Calculated properties

With rev-vdW-DF2//r2SCAN+rVV10, we obtain for HBr adsorbed on bare monoclinic ZrO2(001) (coverage 0.93 per nm², reacted: split into Br (on Zr) and H (on O), 1 Br-H bond opened) (remark: not checked against measurements; the surface is metastable, as it has a lower form) an energy of reactive adsorption from the gas phase, negative for exothermic adsorption of -2.59 eV.